With PBEsol on HSE06 geometries, we obtain for yttrium substituting for aluminum in sapphire (Al2O3) (charge +1, spin 1/2, about C1 symmetry, nucleus: O with 4 Al at 1.84 to 1.98 Å, 2.71 Å from the atom with the most spin) a ¹⁷O A_iso of -1.82 MHz, an axial component of the ¹⁷O hyperfine tensor, (A∥ − A_iso)/2 of -6.28 MHz, a ¹⁷O quadrupole coupling constant of 2.00 MHz and an integrated spin magnetization in the atom's Voronoi volume of 0.037 electrons.
With HSE, we obtain for Re on Si's site in α-quartz SiO2 (space group P3221) (charge -1, spin 2, about C2 symmetry, nucleus: O with 1 Si at 1.58 Å and 1 Re at 1.97 Å, 1.97 Å from the atom with the most spin, mean of 2 alike) (remark: the ground state is unsure) a ¹⁷O A_iso of -4.48 MHz, an axial component of the ¹⁷O hyperfine tensor, (A∥ − A_iso)/2 of 2.52 MHz, a ¹⁷O quadrupole coupling constant of -3.83 MHz, a ηQ of 0.58, an integrated spin magnetization in the atom's Voronoi volume of 0.176 electrons and a site-projected net spin of s character (PAW sphere) of 0.002 electrons.
With HSE, we obtain for a silicon vacancy in tetragonal HfSiO4 (space group I41/amd) (charge -3, spin 1/2, about Cs symmetry, nucleus: O with 1 Si at 1.62 Å and 2 Hf at 2.26 Å, 2.22 Å from the atom with the most spin) (remark: this charge is never the stable one) a ¹⁷O A_iso of -80.4 MHz, an axial component of the ¹⁷O hyperfine tensor, (A∥ − A_iso)/2 of -13.3 MHz, a ¹⁷O quadrupole coupling constant of -3.89 MHz, a ηQ of 0.87, an integrated spin magnetization in the atom's Voronoi volume of 0.080 electrons and a site-projected net spin of s character (PAW sphere) of 0.010 electrons.
Calculations on a zinc vacancy complexed with a zinc vacancy in monoclinic InGaZnO4 (space group P2/m) (Ga and Zn ordered in rows, charge -1, spin 1/2, about C1 symmetry, nucleus: O with 1 O at 1.31 Å and 1 Ga at 2.00 Å, 1.31 Å from the atom with the most spin) with HSE yield a ¹⁷O A_iso of -44.1 MHz, an axial component of the ¹⁷O hyperfine tensor, (A∥ − A_iso)/2 of -82.0 MHz, a ¹⁷O quadrupole coupling constant of -13.7 MHz, a ηQ of 0.83, an integrated spin magnetization in the atom's Voronoi volume of 0.469 electrons and a site-projected net spin of s character (PAW sphere) of 0.008 electrons.
With DD-PBE0 on HSE06 geometries, we obtain for lanthanum substituting for zirconium in m-ZrO2 (charge 0, spin 1/2, about C1 symmetry, nucleus: O with 2 Zr at 2.05 to 2.12 Å, 1 O at 2.10 Å and 1 La at 2.37 Å, with the most spin) (remark: a lower, rearranged state exists) a ¹⁷O A_iso of -52.1 MHz, an axial component of the ¹⁷O hyperfine tensor, (A∥ − A_iso)/2 of -79.4 MHz, a ¹⁷O quadrupole coupling constant of -8.03 MHz and an integrated spin magnetization in the atom's Voronoi volume of 0.483 electrons.
With PBEsol on HSE06 geometries, we obtain for nitrogen substituting for oxygen complexed with an oxygen vacancy in ferroelectric orthorhombic HfO2 (charge 0, spin 1/2, on the O site with 3 Hf at a mean 2.10 Å and the O site with 4 Hf at a mean 2.18 Å, about C1 symmetry, nucleus: O with 4 Hf at 2.13 to 2.29 Å, 2.13 Å from the atom with the most spin) (remark: the electron may be partly the host's own) a ¹⁷O A_iso of -13.8 MHz, an axial component of the ¹⁷O hyperfine tensor, (A∥ − A_iso)/2 of -2.00 MHz, a ¹⁷O quadrupole coupling constant of -1.11 MHz and an integrated spin magnetization in the atom's Voronoi volume of 0.015 electrons.
Calculations on boron substituting for germanium in hexagonal GeO2 (charge +1, spin 1, about C1 symmetry, nucleus: O with 1 B at 1.48 Å and 1 Ge at 1.83 Å, 2.4 Å from the atom with the most spin) with r²SCAN on HSE06 geometries (remark: a lower, rearranged state exists; in a test radical the isotropic part was over 25% off the all-electron value) yield a ¹⁷O A_iso of -30.3 MHz and an axial component of the ¹⁷O hyperfine tensor, (A∥ − A_iso)/2 of -40.0 MHz.
Calculations on tungsten substituting for titanium in rutile TiO2 (space group P42/mnm) (charge +1, spin 1/2, about D2h symmetry, nucleus: O with 3 Ti at 1.94 to 1.96 Å, 5.44 Å from the atom with the most spin, mean of 4 alike) with HSE yield a ¹⁷O A_iso of -2.47 MHz, an axial component of the ¹⁷O hyperfine tensor, (A∥ − A_iso)/2 of 0.10 MHz, a ¹⁷O quadrupole coupling constant of 1.64 MHz, a ηQ of 0.78, an integrated spin magnetization in the atom's Voronoi volume of 0.000 electrons and a net p-electron spin within the atom's projector augmented-wave sphere of -0.001 electrons.
With HSE, we obtain for Zn on In's site next to interstitial H in bixbyite In2O3 (space group Ia-3) (charge +1, spin 1/2, on the In site with 6 O at a mean 2.19 Å, about C1 symmetry, nucleus: O with 3 In at 2.16 to 2.27 Å, with the most spin) a ¹⁷O A_iso of -46.9 MHz, an axial component of the ¹⁷O hyperfine tensor, (A∥ − A_iso)/2 of -121 MHz, a ¹⁷O quadrupole coupling constant of -13.0 MHz, a ηQ of 0.07, an integrated spin magnetization in the atom's Voronoi volume of 0.814 electrons and a site-projected net spin of s character (PAW sphere) of 0.012 electrons.